When a neutral As antisite on the P site (site 2 of 6) in monoclinic ordered In<sub>0.5</sub>Ga<sub>0.5</sub>P<sub>0.75</sub>As<sub>0.25</sub> (Pm) (32-atom cell, from the pure elements) is calculated with r2SCAN, the defect formation enthalpy ΔH<sub>f</sub> is 0.0 eV. We ran optPBE-vdW on a neutral N monovacancy (4-fold site) in monoclinic Zr<sub>5</sub>N<sub>5</sub>O<sub>2</sub> (C2/m) (36-atom cell, from the pure elements) (remark: doubtful: it includes the strain energy of another functional's geometry) and found that its defect formation enthalpy ΔH<sub>f</sub> is 3.5 eV. When a neutral Se monovacancy in tetragonal lithium aluminum selenide (I-42d) (32-atom cell, from the pure elements) is calculated with PBEsol, the defect formation enthalpy ΔH<sub>f</sub> is 3.1 eV. When a neutral Ge monovacancy (site 1 of 2) in orthorhombic Mn<sub>2</sub>FeGe<sub>3</sub> (Cmmm) (36-atom cell, from the pure elements) is calculated with r²SCAN+rVV10, the defect formation enthalpy ΔH<sub>f</sub> is 2.5 eV. When a neutral Ga monovacancy (site 5 of 6) in monoclinic InGa<sub>6</sub>As<sub>7</sub> (Cm) (42-atom cell, from the pure elements) is calculated with r2SCAN (remark: doubtful), the defect formation enthalpy ΔH<sub>f</sub> is 3.7 eV. When a neutral Te monovacancy (site 1 of 2) in rhombohedral La<sub>8</sub>SnSb<sub>3</sub>Te<sub>4</sub> (R-3m) (32-atom cell, from the pure elements) is calculated with r2SCAN, the defect formation enthalpy ΔH<sub>f</sub> is 4.6 eV. We ran MACE-MPA-0 (machine-learned potential) on a neutral S monovacancy (site 2 of 6) in monoclinic TaWS<sub>3</sub>Se (Pm) (24-atom cell, from the pure elements) (remark: doubtful: it includes the strain energy of another functional's geometry) and found that its defect formation enthalpy ΔH<sub>f</sub> is 2.9 eV. When a neutral Al-on-La antisite in LaTiAlGe2 (I-4m2) (25-atom cell, from the pure elements) is calculated with PBEsol, the defect formation enthalpy ΔH<sub>f</sub> is 3.6 eV.